Computed values

compound & symmetry & functional & result \\
\hline
RbWCl6 & C2/c & HSE06 & size of the largest magnetic moment inside any tungsten atomic sphere 0.60 Bohr magnetons \\
C16H20CuN14 & P-1 & HSE06 & size of the largest magnetic moment inside any copper atomic sphere 0.73 Bohr magnetons \\
Zn2VO4 & C2/m & HSE06 & size of the largest magnetic moment inside any vanadium atomic sphere 0.81 Bohr magnetons \\
CsAgFeCl6 & C2 & HSE06 & size of the largest magnetic moment inside any iron atomic sphere 4.08 Bohr magnetons; size of the largest magnetic moment inside any silver atomic sphere 0.42 Bohr magnetons; size of the largest magnetic moment inside any chlorine atomic sphere 0.21 Bohr magnetons \\
CaBiFeO5 & P2_1/c & HSE06 & size of the largest magnetic moment inside any iron atomic sphere 3.87 Bohr magnetons; size of the largest magnetic moment inside any oxygen atomic sphere 0.17 Bohr magnetons \\
CuMgO2 & I4_1/amd & HSE06 & size of the largest magnetic moment inside any copper atomic sphere 0.70 Bohr magnetons \\
NiP2O7 & P-1 & HSE06 & size of the largest magnetic moment inside any nickel atomic sphere 1.86 Bohr magnetons; size of the largest magnetic moment inside any oxygen atomic sphere 0.53 Bohr magnetons \\
Ga2AlCrO6 & R3 & HSE06 & size of the largest magnetic moment inside any chromium atomic sphere 2.46 Bohr magnetons \\
BaGeN & C2/m & HSE06 & size of the largest magnetic moment inside any nitrogen atomic sphere 0.24 Bohr magnetons \\
Ba5Bi3O & I4/mcm & HSE06 & size of the largest magnetic moment inside any bismuth atomic sphere 0.20 Bohr magnetons \\
RaMnF4 & Cmc2_1 & HSE06 & size of the largest magnetic moment inside any manganese atomic sphere 4.21 Bohr magnetons \\
WOI3 & P42/mnm & HSE06 & size of the largest magnetic moment inside any tungsten atomic sphere 0.40 Bohr magnetons \\
MnSnF4 & C2/c & HSE06 & size of the largest magnetic moment inside any manganese atomic sphere 4.22 Bohr magnetons \\
NaCo2CrF8 & Cmmm & HSE06 & size of the largest magnetic moment inside any cobalt atomic sphere 2.65 Bohr magnetons; size of the largest magnetic moment inside any chromium atomic sphere 2.42 Bohr magnetons \\
Ni6OF11 & Amm2 & HSE06 & size of the largest magnetic moment inside any nickel atomic sphere 1.82 Bohr magnetons; size of the largest magnetic moment inside any oxygen atomic sphere 0.84 Bohr magnetons \\
CsAgBiF6 & P1 & HSE06 & size of the largest magnetic moment inside any silver atomic sphere 0.59 Bohr magnetons; size of the largest magnetic moment inside any fluorine atomic sphere 0.14 Bohr magnetons \\
CuZn3O(PO4)2 & C2/m & HSE06 & size of the largest magnetic moment inside any copper atomic sphere 0.80 Bohr magnetons \\
BaMnO2Cl & Cmcm & HSE06 & size of the largest magnetic moment inside any manganese atomic sphere 3.22 Bohr magnetons \\
MnNpI6 & P-31m & HSE06 & size of the largest magnetic moment inside any manganese atomic sphere 4.60 Bohr magnetons; size of the largest magnetic moment inside any neptunium atomic sphere 3.17 Bohr magnetons \\
C6H6ClCuNO3 & P-1 & HSE06 & size of the largest magnetic moment inside any copper atomic sphere 0.78 Bohr magnetons \\
Ca2MnAl2Si4BO16 & P-1 & HSE06 & size of the largest magnetic moment inside any manganese atomic sphere 4.13 Bohr magnetons; size of the largest magnetic moment inside any oxygen atomic sphere 0.74 Bohr magnetons \\
C12H10Cu3N36O2 & P-1 & HSE06 & size of the largest magnetic moment inside any copper atomic sphere 0.75 Bohr magnetons \\
V6O7F5 & C2 & HSE06 & size of the largest magnetic moment inside any vanadium atomic sphere 1.50 Bohr magnetons \\
CaRuO4 & Pbcn & HSE06 & size of the largest magnetic moment inside any ruthenium atomic sphere 0.90 Bohr magnetons; size of the largest magnetic moment inside any oxygen atomic sphere 0.24 Bohr magnetons \\